Computed values

Within r2SCAN+rVV10, the etch step (*O)3SiF + HCl(g) → (*O)2SiClF + *OH (HCl breaking the Si-O back bond) on α-quartz SiO2(10-10) with 7.6 vicinal silanols per nm² (1.31 nm² cell) (remark: not checked against measurements) is found to have an adsorption energy of the pre-reaction complex (negative if exothermic) of -0.53 eV and a reaction energy from separated reactants to product of 0.18 eV.